Calculated properties

[r2SCAN] zincite (ZnO), substitutional Ag impurity at the Zn site complexed with a substitutional Si impurity at the Zn site (Ag_Zn–Si_Zn), in the q = +1 charge state (remark: such values missed their lab check): initial-state chemical shift of the oxygen 1s binding energy for one atom 1.2 Å from the centre of the defect, referenced to the perfect lattice = 0.91 eV, initial-state chemical shift of the oxygen 1s binding energy for one atom 2.3 Å from the centre of the defect, referenced to the perfect lattice = 1.39 eV, initial-state chemical shift of the oxygen 1s binding energy for one atom 2.4 Å from the centre of the defect, referenced to the perfect lattice = 1.35 eV, initial-state chemical shift of the oxygen 1s binding energy for one atom 2.7 Å from the centre of the defect, referenced to the perfect lattice = -0.20 eV, initial-state chemical shift of the oxygen 1s binding energy for one atom 2.8 Å from the centre of the defect, referenced to the perfect lattice = -0.10 eV, initial-state chemical shift of the oxygen 1s binding energy for one atom 3.2 Å from the centre of the defect, referenced to the perfect lattice = 1.34 eV
[r2SCAN] monoclinic HfO2 in P21/c, monoclinic, substitutional Br impurity at the O site (Br_O), -1 charge state, on the oxygen site with 3 hafnium neighbors between 2.04 and 2.14 Å (remark: such values missed their lab check): initial-state O 1s core-level binding energy shift relative to pristine bulk for an atom 3.0 Å from the defect center (3rd highest value among 3 inequivalent site types at that distance) = -0.20 eV, initial-state O 1s core-level binding energy shift relative to the pristine crystal for an atom 3.0 Å from the defect center (2nd highest value among 3 inequivalent site types at that distance) = -0.13 eV, initial-state O 1s core-level binding-energy shift relative to the perfect crystal (single atom 3.0 Å from the defect center, highest value among 3 inequivalent sites at that distance) = 0.08 eV, initial-state chemical shift of the oxygen 1s binding energy for one atom 3.2 Å from the centre of the defect, referenced to the perfect lattice = -0.10 eV, initial-state chemical shift of the oxygen 1s binding energy for one atom 4.4 Å from the centre of the defect, referenced to the perfect lattice = 0.32 eV
[r2SCAN] monoclinic ZrO2, substitutional La impurity at the Zr site complexed with a substitutional Y impurity at the Zr site (La_Zr–Y_Zr), in the q = 0 charge state (remark: such values missed their lab check): initial-state O 1s core-level binding-energy shift relative to the perfect crystal (single atom 5.1 Å from the defect center, lower value of the 2 inequivalent sites at that distance) = -0.22 eV, initial-state chemical shift of the oxygen 1s binding energy, referenced to the perfect lattice, for the atom with the higher value of 2 distinct kinds lying 5.1 Å from the centre of the defect = 0.32 eV
[r2SCAN] ordered Hf0.5Zr0.5O2 in Pc, monoclinic, substitutional Sr impurity at the Hf site complexed with a substitutional Ti impurity at the Hf site (Sr_Hf–Ti_Hf), polar o-phase, (001) planes stacked Hf/Zr/Hf/Zr, q = -2 (remark: such values missed their lab check): initial-state chemical shift of the oxygen 1s binding energy for one atom 1.0 Å from the centre of the defect, referenced to the perfect lattice = -0.04 eV, initial-state chemical shift of the oxygen 1s binding energy for one atom 2.3 Å from the centre of the defect, referenced to the perfect lattice = -0.63 eV, initial-state O 1s core-level binding-energy shift relative to the perfect crystal (single atom 2.5 Å from the defect center, lower value of the 2 inequivalent sites at that distance) = -0.23 eV, initial-state chemical shift of the oxygen 1s binding energy, referenced to the perfect lattice, for the atom with the higher value of 2 distinct kinds lying 2.5 Å from the centre of the defect = -0.04 eV, initial-state chemical shift of the oxygen 1s binding energy for one atom 2.6 Å from the centre of the defect, referenced to the perfect lattice = -0.83 eV, initial-state chemical shift of the oxygen 1s binding energy for one atom 2.8 Å from the centre of the defect, referenced to the perfect lattice = -0.64 eV
[r2SCAN] alpha-Al2O3, substitutional Cl impurity at the O site complexed with a substitutional La impurity at the Al site (Cl_O–La_Al), in the q = +1 charge state (remark: such values missed their lab check): initial-state chemical shift of the oxygen 1s binding energy for one atom 3.7 Å from the centre of the defect, referenced to the perfect lattice = 0.52 eV, initial-state chemical shift of the oxygen 1s binding energy for one atom 3.8 Å from the centre of the defect, referenced to the perfect lattice = 0.68 eV, initial-state chemical shift of the oxygen 1s binding energy for one atom 3.9 Å from the centre of the defect, referenced to the perfect lattice = 0.66 eV, initial-state chemical shift of the oxygen 1s binding energy for one atom 4.0 Å from the centre of the defect, referenced to the perfect lattice = 0.40 eV, initial-state chemical shift of the oxygen 1s binding energy for one atom 4.9 Å from the centre of the defect, referenced to the perfect lattice = 0.55 eV, initial-state chemical shift of the oxygen 1s binding energy for one atom 5.4 Å from the centre of the defect, referenced to the perfect lattice = 0.53 eV
[r2SCAN] β-Ga2O3, substitutional Be impurity at the Ga site complexed with a substitutional S impurity at the O site (Be_Ga–S_O), charge state -1, Ga site with 4 O neighbours at 1.84–1.87 Å and O site with 3 Ga neighbours at 1.84–1.94 Å (remark: such values missed their lab check): initial-state O 1s core-level binding-energy shift relative to the perfect crystal, averaged over 3 atoms 2.1 Å from the defect center = -0.85 eV, initial-state O 1s core-level binding-energy shift relative to the perfect crystal, averaged over 2 atoms 3.0 Å from the defect center = -0.46 eV, initial-state chemical shift of the oxygen 1s binding energy for one atom 3.8 Å from the centre of the defect, referenced to the perfect lattice = -0.35 eV, initial-state O 1s core-level binding-energy shift relative to the perfect crystal, averaged over 2 atoms 3.9 Å from the defect center = -0.41 eV
[r2SCAN] bixbyite Y2O3, substitutional Ca impurity at the Y site complexed with a substitutional Si impurity at the Y site (Ca_Y–Si_Y), 0 charge state, on the yttrium site with 6 oxygen neighbors between 2.25 and 2.33 Å (remark: such values missed their lab check): initial-state chemical shift of the oxygen 1s binding energy for one atom 3.6 Å from the centre of the defect, referenced to the perfect lattice = 0.66 eV, initial-state chemical shift of the oxygen 1s binding energy for one atom 3.8 Å from the centre of the defect, referenced to the perfect lattice = -0.53 eV, initial-state chemical shift of the oxygen 1s binding energy for one atom 4.0 Å from the centre of the defect, referenced to the perfect lattice = -0.33 eV, initial-state chemical shift of the oxygen 1s binding energy for one atom 4.2 Å from the centre of the defect, referenced to the perfect lattice = -0.24 eV
[r2SCAN] hexagonal La2O3, substitutional Zr impurity at the La site complexed with an interstitial H atom (Zr_La–H_i), +2 charge state, on the oxygen site with 4 lanthanum neighbors between 2.37 and 2.45 Å (remark: such values missed their lab check): initial-state chemical shift of the oxygen 1s binding energy for one atom 0.5 Å from the centre of the defect, referenced to the perfect lattice = 0.85 eV, initial-state chemical shift of the oxygen 1s binding energy for one atom 2.4 Å from the centre of the defect, referenced to the perfect lattice = 1.49 eV, initial-state chemical shift of the oxygen 1s binding energy for one atom 2.7 Å from the centre of the defect, referenced to the perfect lattice = 0.59 eV, initial-state chemical shift of the oxygen 1s binding energy for one atom 2.8 Å from the centre of the defect, referenced to the perfect lattice = 0.59 eV, initial-state chemical shift of the oxygen 1s binding energy for one atom 3.1 Å from the centre of the defect, referenced to the perfect lattice = -0.01 eV, initial-state O 1s core-level binding-energy shift relative to the perfect crystal, averaged over 2 atoms 3.3 Å from the defect center = 0.56 eV
[r2SCAN] tetragonal SrTiO3, substitutional La impurity at the Sr site complexed with an O vacancy (La_Sr–V_O), q = +3, O site (2 Ti at 1.96 Å, 4 Sr at 2.67–2.85 Å) (remark: such values missed their lab check): initial-state O 1s core-level binding-energy shift relative to the perfect crystal, averaged over 2 atoms 4.1 Å from the defect center = 0.76 eV, initial-state chemical shift of the oxygen 1s binding energy for one atom 4.8 Å from the centre of the defect, referenced to the perfect lattice = 0.22 eV, initial-state chemical shift of the oxygen 1s binding energy for one atom 6.3 Å from the centre of the defect, referenced to the perfect lattice = 0.20 eV
[r2SCAN] HfSiO4 in I41/amd, B on Si's site next to a vacancy of O, charge +1 (remark: such values missed their lab check): initial-state chemical shift of the oxygen 1s binding energy for one atom 1.5 Å from the centre of the defect, referenced to the perfect lattice = 0.42 eV, initial-state O 1s core-level binding-energy shift relative to the perfect crystal, averaged over 2 atoms 1.9 Å from the defect center = 0.23 eV, initial-state O 1s core-level binding-energy shift relative to the perfect crystal, averaged over 2 atoms 3.0 Å from the defect center = 0.34 eV, initial-state O 1s core-level binding-energy shift relative to the perfect crystal, averaged over 2 atoms 3.2 Å from the defect center = 0.54 eV, initial-state chemical shift of the oxygen 1s binding energy for one atom 3.3 Å from the centre of the defect, referenced to the perfect lattice = 0.71 eV, initial-state O 1s core-level binding energy shift relative to pristine bulk for an atom 3.9 Å from the defect center (3rd highest value among 3 inequivalent site types at that distance) = 0.19 eV
[r2SCAN] rhombohedral perovskite LaAlO3, substitutional Hf impurity at the Al site (Hf_Al), in the q = +1 charge state (remark: such values missed their lab check): initial-state O 1s core-level binding-energy shift relative to the perfect crystal, averaged over 6 atoms 2.0 Å from the defect center = 0.51 eV
[r2SCAN] cubic Sc2O3 in Ia-3, Mg on Sc's site next to Zr on Sc's site, charge 0, on the Sc site with 6 O at 2.12 Å and the Sc site with 6 O at 2.08 to 2.16 Å (remark: such values missed their lab check): initial-state chemical shift of the oxygen 1s binding energy for one atom 3.1 Å from the centre of the defect, referenced to the perfect lattice = 0.35 eV, initial-state O 1s core-level binding-energy shift relative to the perfect crystal, averaged over 2 atoms 3.5 Å from the defect center = -0.37 eV, initial-state chemical shift of the oxygen 1s binding energy for one atom 3.6 Å from the centre of the defect, referenced to the perfect lattice = 0.31 eV
[r2SCAN] alpha-quartz GeO2 in P3121, F on O's site next to interstitial H, charge 0 (remark: such values missed their lab check): initial-state chemical shift of the oxygen 1s binding energy for one atom 3.2 Å from the centre of the defect, referenced to the perfect lattice = 0.09 eV, initial-state chemical shift of the oxygen 1s binding energy for one atom 3.3 Å from the centre of the defect, referenced to the perfect lattice = -0.10 eV, initial-state O 1s core-level binding-energy shift relative to the perfect crystal (single atom 3.4 Å from the defect center, lower value of the 2 inequivalent sites at that distance) = -0.25 eV, initial-state chemical shift of the oxygen 1s binding energy, referenced to the perfect lattice, for the atom with the higher value of 2 distinct kinds lying 3.4 Å from the centre of the defect = 0.01 eV, initial-state chemical shift of the germanium 2p binding energy for one atom 3.4 Å from the centre of the defect, referenced to the perfect lattice = 0.11 eV, initial-state chemical shift of the oxygen 1s binding energy for one atom 3.6 Å from the centre of the defect, referenced to the perfect lattice = -0.10 eV
[r2SCAN] ZrSiO4 in I41/amd, F on O's site next to Y on Zr's site, charge 0 (remark: such values missed their lab check): mean O 1s BE shift vs. defect-free bulk in the initial-state approximation (2 atoms 3.3 Å from the defect centre, higher-valued of 2 groups at this distance) = 0.15 eV, initial-state ΔE_B(O 1s) w.r.t. perfect crystal (avg. of 2 atoms at r = 3.5 Å from defect center, lower-valued of 2 site types at this r) = 0.29 eV, initial-state chemical shift of the oxygen 1s binding energy, referenced to the perfect lattice, for the atom with the higher value of 2 distinct kinds lying 3.5 Å from the centre of the defect = 0.40 eV
[r2SCAN] quartz (SiO2) in P3221, trigonal, substitutional Mg impurity at the Si site complexed with a substitutional Zr impurity at the Si site (Mg_Si–Zr_Si), in the q = -2 charge state (remark: such values missed their lab check): initial-state chemical shift of the oxygen 1s binding energy for one atom 3.3 Å from the centre of the defect, referenced to the perfect lattice = -2.18 eV, initial-state chemical shift of the silicon 2p binding energy for one atom 3.4 Å from the centre of the defect, referenced to the perfect lattice = -2.39 eV, initial-state chemical shift of the silicon 2p binding energy for one atom 3.7 Å from the centre of the defect, referenced to the perfect lattice = -1.74 eV, initial-state chemical shift of the silicon 2p binding energy for one atom 3.8 Å from the centre of the defect, referenced to the perfect lattice = -2.42 eV, initial-state chemical shift of the silicon 2p binding energy for one atom 3.9 Å from the centre of the defect, referenced to the perfect lattice = -2.50 eV, initial-state chemical shift of the silicon 2p binding energy for one atom 4.1 Å from the centre of the defect, referenced to the perfect lattice = -1.68 eV